Computed values

DFT (PBEsol) gives Rh2Ni3 in Immm (-1.5% biaxial strain in the (100) plane, other dimensions held) (remark: without LO-TO splitting) a highest zone-center phonon frequency of 283 cm⁻¹.
PET-MAD-S 1.6 (machine-learned potential) predicts that SrHfIr2Al in I-4m2 (remark: without LO-TO splitting) has a highest zone-center phonon frequency of 294 cm⁻¹.
DFT (r2SCAN) predicts that In3Ga5P2As6 in R3m (remark: without LO-TO splitting) has a highest zone-center phonon frequency of 363 cm⁻¹.
DFT (PBEsol) predicts that TiCo2Al2 in I4/mmm (at 2 GPa) (remark: without LO-TO splitting) has a highest zone-center phonon frequency of 342 cm⁻¹.
DFT (PBEsol) gives NiSbO2 in C2221 (+2% uniaxial strain along [100]) (remark: without LO-TO splitting) a highest zone-center phonon frequency of 527 cm⁻¹.
PET-OMat-S (machine-learned potential) predicts that Y3AsTe2 in P-3m1 (-0.75% biaxial strain in the (0001) plane) (remark: without LO-TO splitting) has a highest zone-center phonon frequency of 203 cm⁻¹.
DFT (PBEsol) predicts that In4Al3N6As in R3m (remark: without LO-TO splitting) has a highest zone-center phonon frequency of 765 cm⁻¹.
MACE-MPA-0 (machine-learned potential) gives Hf3ScTi4Sb4 in I4mm (remark: without LO-TO splitting) a highest zone-center phonon frequency of 245 cm⁻¹.